Simulation summary

| Compound | Case | Functional | Remark | Activation energy (Ea) relative to the adsorbed reactant state [eV] |
|---|---|---|---|---|
| BHOC(CH₃)(CHC(CH₃)(O))* → acac* + BH* on Ru(10-15) | acac: acetylacetonate | r²SCAN+rVV10//rev-vdW-DF2 | the same calculation in rev-vdW-DF2 missed its lab check | 0.58 |